First-principles data

## INT3 species formed when aqueous HF cleaves the Si-N bond of the silicon nitride cluster model Si(NH₂)₂(OH)-NHSiH₃, 4 further explicit waters, etchant at 1 mol/L, associative path; at this point: adduct
B3LYP-D4/C-PCM results
Si-N distance (bond to the leaving group): 2.013 Å
Si-F distance (new bond): 1.659 Å
angle between the new bond and the bond to the leaving group: 87 degrees

## HfZrO4 (Pc), Al on Zr's site next to La on Zr's site, polar orthorhombic phase, Hf and Zr in alternate (001) planes, charge -2
r²SCAN results
Bader charge of O (one atom 1.2 Å from the defect's centre): -1.43 e
Bader charge of O (one atom 1.8 Å from the defect's centre): -1.45 e
Bader charge of O (one atom 2.2 Å from the defect's centre): -1.44 e
Bader charge of O (one atom 2.7 Å from the defect's centre): -1.33 e
Bader charge of O (one atom 2.8 Å from the defect's centre): -1.31 e
Bader charge of O (one atom 2.9 Å from the defect's centre, the lower in value of 2 sorts there): -1.40 e

## 4H-SiC (P6₃mc), Mo_Si defect, 4H polytype, charge -1, spin 3/2, on the quasi-cubic site of Si, about Cs symmetry, nucleus: Si with 4 C at 1.85 to 1.92 Å, 3.12 Å from the atom with the most spin
DD-PBE0 on HSE06 geometries results
net spin on the atom (in its Voronoi cell): 0.055 electrons

## gaseous Hf(NMe2)3(NSi2H6), name: tris(dimethylamido)(disilylamido)hafnium
r2SCAN-D4//ωB97X-D3(BJ) results
remark: not checked against measurements
vertical ionization energy: 7.19 eV
adiabatic ionization energy (the cation is rearranged): 6.83 eV

## Co(EtCp)2 adsorbed on Si-terminated CoSi2(111) precovered with 4.7 I per nm², supercell area of 1.49 nm²
optB88-vdW//rev-vdW-DF2 results
remark: the same calculation in rev-vdW-DF2 missed its lab check on clean surfaces; includes a transfer of charge that depends on the cell, and is probably overstated
adsorption energy (negative if bound): -1.84 eV
change in adsorption energy from the clean surface (positive if weaker): 0.10 eV

## reaction Hf(N(CH3)2)2Cp(NH)* → Hf(HN(CH3)2)(N(CH3)2)CpN* on Hf/N-terminated HfN(100)
harmonic transition-state theory on rev-vdW-DF2 results
remark: this method missed its lab check on barriers; the barrier may be far too high, as the path may not begin at the reactant's lowest pose; further bonds break past the saddle
log10 of the forward rate constant in s⁻¹ (200 °C): -9.9
log10 of the forward rate constant in s⁻¹ (300 °C): -5.6
log10 of the forward rate constant in s⁻¹ (400 °C): -2.7
log10 of the backward rate constant in s⁻¹ (300 °C): 2.2

## bare Rh(111), surface Rh atom (bonded to 9 Rh, and to 2 C of the adsorbate; 0.2 Å above the adsorbate-free surface's top heavy atom) beside the adsorbed product of the step Cu(acac)2 → Cu(acac)* + acac*, coverage 1.01 per nm²
r2SCAN on r2SCAN+rVV10 geometries results
remark: the product may have lower forms
Bader charge of Rh (ground state): 0.04 e
Bader charge of Rh (with the core hole, counting its charge): -0.07 e

## amorphous ternary oxide containing gallium and zinc in a mole ratio of 5 to 1, O atom (of a hydroxyl; neighbours Ga at 2.03 Å (which has 4 O), Ga at 2.10 Å (5 O), Zn at 2.36 Å (5 O); H at 0.981 Å; 0.98 Å from the defect) at interstitial H (charge +1; as a hydroxyl; nearest metals Ga at 2.4 Å, Ga at 2.4 Å, Ga at 2.5 Å, Ga at 2.9 Å and Zn at 3.1 Å), convolved with a 1 eV broadening function, energies calibrated on the observed peak of ZnO
LAK with a full core hole on r2SCAN geometries results
remark: such values missed their lab check; a learned potential made the glass
onset of the O K-edge absorption (where the cross-section reaches 0.25 Mb): 533.58 eV
centroid of the O K-edge absorption (over 528 to 548 eV): 539.26 eV
peak energy of the O K-edge absorption (1st of 2 peaks): 535.1 eV
peak energy of the O K-edge absorption (2nd of 2 peaks): 538.8 eV

## a 4-atom Zn cluster on Co(0001), lowest form found, unreacted with the surface
r2SCAN+rVV10 results
remark: this method missed its lab check; a larger cell may hold a lower, longer shape; the program warned about an electronic state; a cluster changed between flat and heaped in this method
binding energy per atom against isolated adatoms (positive if bound): 0.06 eV
energy to detach one atom as an isolated adatom: 0.14 eV
energy per atom relative to the bulk metal: -0.14 eV
binding energy per atom against free atoms (positive if bound): 1.83 eV
energy to split into adsorbed clusters of 2 and 2 atoms: 0.29 eV

## (101̄0) surface of AlN with one NH₂ group bonded to each outermost aluminum and one hydrogen atom to each outermost nitrogen, band of the antisymmetric Al-N stretch of NH bonded to three Al (one mode per cell) at the reacting site after the step N-H* + Hf(NEtMe)4 → N-Hf(NEtMe)3* + HNEtMe, 0.9 nm² surface cell
rev-vdW-DF2 results
remark: not checked against measurements; the product may have lower forms
infrared intensity (per cell, field normal to the surface): 1.1 km/mol

## CCHCH₂CHCCHCHC* → CCHCHCHCCHCHC* + H* on Pt(111)
RPBE//rev-vdW-DF2 results
activation barrier from the adsorbed reactant: 1.17 eV

## bare alpha-Al₂O₃ (0001), C atom (bonded to O and Co; C-O 1.14 Å, C-Co 1.78 Å; one of 3 alike) of intact adsorbed dicobalt hexacarbonyl tert-butylacetylene, 0.73 nm⁻² coverage
HSE06 ΔSCF on r2SCAN+rVV10 geometries results
remark: not checked against measurements; a bond of the surface opens; less sure, as electrons probably drifted into a level that the hole pulls down
core-level C 1s binding-energy shift (relative to C bonded to O and Co in gaseous CCTBA, a mean over 6 such atoms): -0.05 eV

## La3Rh4Ge4 (Immm), r2SCAN structure, axes a < b < c
HSE06 + Boltzmann transport with a constant mean free path results
remark: the same calculation in r2SCAN missed its lab check; so anisotropic that a polycrystal's value can lie far from the mean
ordinary weak-field Hall coefficient at 295 K (negative if electron-like) (field along a): 12.4 ×10⁻¹⁰ m³/C
ordinary weak-field Hall coefficient at 295 K (negative if electron-like) (field along b): -0.726 ×10⁻¹⁰ m³/C
ordinary weak-field Hall coefficient at 295 K (negative if electron-like) (field along c): -2.46 ×10⁻¹⁰ m³/C
ordinary weak-field Hall coefficient at 295 K (negative if electron-like) (averaged over directions): 3.08 ×10⁻¹⁰ m³/C

## oxygen vacancy (V_O) in amorphous indium germanium oxide with In:Ge = 5:1, averaged over 4 O sites, each coordinated by 3 In
HSE results
remark: a learned potential made the glass; not checked against measurements; the RPA puts such levels lower in energy; some of its traps are shallow in r2SCAN, and may ionise in a larger cell; leaves out sites that trap nothing; at some sites another trap is over 1 eV lower
transition level below conduction band (+2/0): -0.44 eV
transition level below conduction band (+2/0, after any downhill hop at each charge): -0.74 eV

## TiN(001)–amorphous SiO₂–TiN(001) junction with O added at an areal density of 1.7 nm⁻², F on O's site (2.0 Å into the amorphous SiO2 from the electrode's outer plane; nearest its centre are F at 0.0 Å, Si at 1.6 Å and Ti at 2.2 Å) in a stack
PBEsol on r2SCAN geometries results
remark: atoms' shifts narrowly missed their lab check; one small model of the interface
initial-state O 1s binding-energy shift caused by the defect (one atom 2.7 Å from the defect's centre, the higher in value of 2 sorts there): 0.26 eV
initial-state N 1s binding-energy shift caused by the defect (one atom 2.9 Å from the defect's centre): 0.10 eV
initial-state O 1s binding-energy shift caused by the defect (one atom 2.9 Å from the defect's centre): -0.31 eV
initial-state O 1s binding-energy shift caused by the defect (one atom 3.1 Å from the defect's centre): -0.04 eV
initial-state Si 2p binding-energy shift caused by the defect (one atom 3.2 Å from the defect's centre): 0.18 eV
initial-state N 1s binding-energy shift caused by the defect (one atom 3.2 Å from the defect's centre): 0.07 eV

## zinc-blende GaP (F4̄3m), (Hᵢ + N_P) complex, charge -1, C2v symmetry, local vibrational mode: the highest of 6, an asymmetric Ga-H-Ga stretch
RPBE at r2SCAN's lattice results
remark: the cell may be too small
harmonic wavenumber (64-site cell, one k-point): 1265 cm-1

## monoclinic HfO₂ (P2₁/c), (Fᵢ + Nb_Hf) complex, lowest-energy structure taken separately for each charge
HSE results
remark: the supercell may bias an open shell's anisotropy; not checked against measurements
transition level above the valence band top at a hydrostatic volume change of -1.5% (+1/0): 1.067 eV
transition level above the valence band top at a hydrostatic volume change of +1.5% (+1/0): 0.973 eV
transition level above the valence band top at -2% biaxial strain in the (001) plane (+1/0): 0.971 eV
transition level above the valence band top at +2% biaxial strain in the (001) plane (+1/0): 1.056 eV
transition level above the valence band top at -1% strain under uniaxial stress along [100] (+1/0): 1.043 eV
transition level above the valence band top at +1% strain under uniaxial stress along [100] (+1/0): 0.962 eV

## Zn at the coincidence interface of Mo(110) with Si-terminated 3C-SiC(111), one solute atom per 0.84 nm², matched at 6:5 surface cells, rotated by 19.5°, SiC strained by 2.3% and 0.2%
r²SCAN results
remark: this method missed its lab check; an idealized interface, with no sites tried inside the SiC; includes a transfer of charge that parted faces wouldn't have
Rice-Wang change in the work of separation per solute atom (negative if embrittling) (solute on the SiC fracture surface): -1.01 eV
change in the work of separation per area (solute on the SiC fracture surface): -0.19 J/m²

## A-type La₂O₃, C_O defect, charge 0, spin 1, on the O site with 6 La at a mean 2.73 Å, about C2h symmetry, nucleus: La with 7 O at 2.36 to 2.74 Å, 5.14 Å from the atom with the most spin, mean of 4 alike
PBEsol on HSE06 geometries results
net spin on the atom (in its Voronoi cell): 0.001 electrons

## Si–N hydrolysis at SiF₂-NH in cyclic SiF₂NH(SiH₂NH)₃ (silicon nitride cluster model, aq, H₃PO₄-assisted), microsolvated by 3 extra waters, 1 mol/L etchant, associative route
ωB97M-V/SMD//B3LYP-D4 results
remark: this method missed its lab check
electronic energy of the product complex relative to the separated reactants: -127.5 kJ/mol

## second intermediate in the aqueous cleavage of the Ge-Ge bond of Ge(GeH3)(OH)2-GeH3 (a cluster model of germanium) by HF2⁻, no further explicit waters, etchant at 1 mol/L, associative path; at this point: with the bond broken and a new group on the center
ωB97M-V/SMD//B3LYP-D4 results
intrinsic atomic orbital charge on the central Ge: 1.40 e
intrinsic atomic orbital charge on the leaving Ge: -0.39 e
Ge-F Wiberg bond order (new bond): 0.58

## sinoite (Si₂N₂O), Ni_Si defect, charge 0, spin 2, about C1 symmetry, nucleus: Si with 1 O at 1.61 Å and 3 N at 1.71 to 1.76 Å, 3.1 Å from the atom with the most spin
HSE results
remark: the isotropic part lacks core polarization
principal ²⁹Si hyperfine value (smallest in size): 6.55 MHz
principal ²⁹Si hyperfine value (middle in size): 7.21 MHz
principal ²⁹Si hyperfine value (largest in size): 7.64 MHz

## diffusion of the interstitial Al along the Σ13 (510)[001] symmetric tilt grain boundary in rock-salt TiN
RPBE results
remark: not checked against measurements
segregation energy from the same defect in bulk TiN (negative if bound): -7.52 eV

## amorphous ternary oxide containing gallium and zinc in a mole ratio of 1 to 2, O atom (bonded to 2 Ga and 1 Zn at 1.83 to 1.98 Å), melt-quench model no. 4, without defects
r2SCAN with semicore states results
remark: such values missed their lab check; a learned potential made the glass
quadrupole coupling C_Q of ¹⁷O: 5.77 MHz